Task: estimate the BLYP result for Sc$_{2}$NbSi$_{2}$ in P4/mbm.
Answer: density of states within about 0.4 eV of the Fermi level 0.857 states/eV per atom

Q: What does GGA-PBEsol give for In substituting for Ga (site 2 of 5) in Ba2CuGa7 in Cmm2 (1 in 21) (remark: doubtful)?
A: The density of states within about 0.4 eV of the Fermi level is 0.347 states/eV per atom.

Task: estimate the HSE result for a Sb atom occupying a Si lattice site in Ta$_{4}$SiSe$_{8}$ in F-43m (1 out of 4).
Answer: density of states within about 0.4 eV of the Fermi level 0.452 states/eV per atom

Q: What does r2SCAN+rVV10 give for Au substituting for Rh (5-fold site) in La2Rh3ZnSi4 in P-4m2 (1 in 12)?
A: The density of states within about 0.4 eV of the Fermi level is 0.528 states/eV per atom.

Task: estimate the SG4 result for Y$_{2}$Ni$_{8}$SiGe in Immm.
Answer: density of states within about 0.4 eV of the Fermi level 0.655 states/eV per atom and energy of mixing from YNi4Si and YNi4Ge in the Cmmm structure 0.015 meV/atom

Task: estimate the r2SCAN+SOC result for a Sb atom occupying a Nb lattice site in Nb$_{3}$Rh in Pm-3n (1 out of 24).
Answer: density of states within about 0.4 eV of the Fermi level 0.795 states/eV per atom

Q: What does vdW-DF-cx give for a Ru atom occupying an Al lattice site in FeAl in Pm-3m (1 out of 16)?
A: The density of states within about 0.4 eV of the Fermi level is 1.175 states/eV per atom, the spin polarisation near the Fermi level is -40.14 % and the largest spin moment on one atom is 0.653 μB.

Q: What does HISS give for a neutral Mg-on-Sc antisite in MgY$_{2}$Sc in P4mm (32-atom supercell)?
A: The density of states within about 0.4 eV of the Fermi level is 0.954 states/eV per atom.